First-principles data

r2SCAN+rVV10 with HSE06 band edges run on Pm-3m ScAl3(100) on I41/amd ScPO4(110) (remark: this method failed a lab check: a barrier's change between two metals on one substrate) finished: n-type SBH = 1.54 eV, p-type SBH = 5.17 eV
r2SCAN+rVV10 with HSE06 band edges run on Al2O3(100) [C2/m] contacted by Nb(110) [Im-3m] (remark: this method failed a lab check: a barrier's change between two metals on one substrate) finished: n-type SBH = 1.73 eV, p-type SBH = 4.91 eV